DFT results

Task: estimate the r2SCAN-D4//ωB97X-D3(BJ) result for a reaction intermediate of MoO2F2 + AlCl3 → MoO2ClF + AlCl2F (ligand exchange, gas phase) (singlet state, after bond formation but before bond cleavage) (remark: not checked against measurements).
Answer: enthalpy at 298 K relative to the separated reactants -102.4 kJ/mol

Task: estimate the r2SCAN-D4//ωB97X-D3(BJ) result for the reactant complex of the gas-phase reaction SiCl3(CH2CH2CH3) + Si(OOH)(OSiH3)3 → Si(OSiH3)3(OOSiCl2(CH2CH2CH3)) + HCl (singlet; second reactant: a molecular model of a hydroperoxide; surface modeled: silica) (remark: not checked against measurements).
Answer: enthalpy at 298 K relative to the separated reactants -24.1 kJ/mol

Q: What does PBE0-D3(BJ)//ωB97X-D3(BJ) give for the reactant complex of the gas-phase reaction Hf(CH3O)(MeCp)2(CH3) + C6H5OH → Hf(OC6H5)(MeCp)2(CH3) + CH3OH (singlet; second reactant: a molecular model of a phenolic hydroxyl; surface modeled: an oxidised carbon mask, or a resist) (remark: not checked against measurements)?
A: The enthalpy at 298 K relative to the separated reactants is -41.6 kJ/mol.

Q: What does PBE0-D3(BJ)//ωB97X-D3(BJ) give for a reaction intermediate of In(CH3)3 + Al(C2H5)3 → In(C2H5)(CH3)2 + Al(C2H5)2(CH3) (ligand exchange, gas phase) (singlet state, after bond formation but before bond cleavage) (remark: not checked against measurements)?
A: The enthalpy at 298 K relative to the separated reactants is -65.6 kJ/mol.

Task: estimate the PW6B95-D3(BJ)//ωB97X-D3(BJ) result for the pre-reaction complex of the gas-phase oxidative addition RhCl(PF3) + H2O → RhH(OH)Cl(PF3) (total spin 1) (remark: not checked against measurements).
Answer: enthalpy at 298 K relative to the separated reactants -56.4 kJ/mol

Task: estimate the PBE0-D3(BJ)//ωB97X-D3(BJ) result for the product complex in the MoBr3 + SiH3Br abstraction channel of the gas-phase MoBr4 + SiH3 reaction (spin quartet) (remark: not checked against measurements).
Answer: enthalpy at 298 K relative to the separated reactants -122.7 kJ/mol

Q: What does PBE0-D3(BJ)//ωB97X-D3(BJ) give for the reactant complex of the gas-phase protolysis Pt(CH3)2(cod) + HCl → Pt(CH3)(cod)Cl + CH4 (singlet; cod: 1,5-cyclooctadiene) (remark: not checked against measurements)?
A: The enthalpy at 298 K relative to the separated reactants is -31.9 kJ/mol.

Q: What does ωB97M-V//ωB97X-D3(BJ) give for the product complex of the gas-phase ligand exchange NbF5 + Al(C2H5)3 → Nb(C2H5)F4 + Al(C2H5)2F (singlet) (remark: not checked against measurements)?
A: The enthalpy at 298 K relative to the separated reactants is -180.8 kJ/mol.